Computed values

Compound; Space group; System; Theory; Remark; Result
MgZn₅S₃Te₃; P3m1; neutral antisite zinc on the tellurium sublattice (site 3 of 3), 36 atoms per supercell; r²SCAN; -; "net spin magnetic moment per cell 1.981 Bohr magnetons; largest on-site spin moment 0.231 Bohr magnetons"
RhSn₂; I4/mcm; substitutional chromium on the rhodium site, substitution level 1/8; AM05; doubtful; net spin magnetic moment per cell 2.481 Bohr magnetons
Sr₄RuGaO₈; Cmmm; neutral native gallium interstitial, 28 atoms per supercell; PBEsol; not the ground state; "net spin magnetic moment per cell 3 Bohr magnetons; largest on-site spin moment 0.864 Bohr magnetons"
ordered YSc₁.₅In₁.₅N₄; Cmm2; substitutional carbon on the nitrogen site (next to 1 In, 3 Sc and 2 Y), substitution level 1/16; r2SCAN+D3(BJ)-ATM; -; "net spin magnetic moment per cell 1 Bohr magnetons; largest on-site spin moment 0.543 Bohr magnetons"